hexagonal Cs$_{3}$NbAl$_{2}$C$_{3}$ [P$\bar{6}$2m] by optB88-vdW => cell volume per atom 22.9 Å3/atom
orthorhombic RuIrPtNiAl$_{4}$ [Pmmm], Au$_{\mathrm{Pt}}$ defect, 1 out of 4 by PBE => density of states N(E) averaged over approximately E$_{F}$ ± 0.4 eV 0.356 states/eV per atom
CsCl-type LiAg (110) surface [Pm$\bar{3}$m], 6.7 Å thick film by PBE => mean nearest-neighbour distance 2.700 angstrom, height difference between the highest and lowest nuclei in the film 4.706 angstrom, shortest interatomic contact 2.642 angstrom
SnGe5 [C2/m] by SevenNet-0 (machine-learned potential) => E$_{form}$ 0.02 eV/atom
trigonal SnSi$_{4}$C$_{5}$ [P3m1], neutral V$_{\mathrm{C}}$ defect (site 3 of 5), 30-atom supercell, referenced to the pure elements by PET-OMat-S (machine-learned potential) => ΔE$_{f}$ -0.60 eV
monoclinic In$_{3}$Al$_{3}$P$_{4}$As$_{2}$ [Cm], neutral Al$_{\mathrm{In}}$ defect (next to 4 P), 36-atom supercell, referenced to the pure elements by PBEsol => ΔE$_{f}$ -0.73 eV
tetragonal hafnium zirconate (HfZrO$_{4}$) [I4$_{1}$/a], (110) slab, 5.4 Å thick film by vdW-DF-C09 => electron affinity 2.42 eV
Al6Ga2P7Sb [Cm] by SevenNet-0 (machine-learned potential) => cell volume per atom 21.7 Å3/atom
Ga4Al2As3P3 [P1] by PBEsol+D3 => directional harmonic mean hole mass ⟨1/m$_{h}$*⟩⁻¹ 0.248 m_0, ΔE$_{mix}$ vs. Cc Ga$_{2}$AlP$_{3}$ and Cc Ga$_{2}$AlAs$_{3}$ 6.779 meV atom⁻¹
trigonal CdHgZn$_{2}$S$_{4}$ (11$\bar{2}$0) surface [P3m1], 9.8 Å thick film by PET-OMAD-S (machine-learned potential) => surface energy per unit area 0.30 J/m^2
trigonal Al$_{2}$NP (11$\bar{2}$0) surface [P3m1], 5.2 Å thick film by PBEsol => electron affinity 4.01 eV
cubic Pb$_{4}$SeS$_{3}$ [Pm$\bar{3}$m], neutral V$_{\mathrm{Se}}$ defect, 32 atoms per supercell by PBE (remark: doubtful: the moment doesn't fit the electron count, so bands are partly filled on this k-mesh) => total spin magnetic moment of the cell 0.747 μ_B, largest atomic spin magnetic moment 0.037 μ_B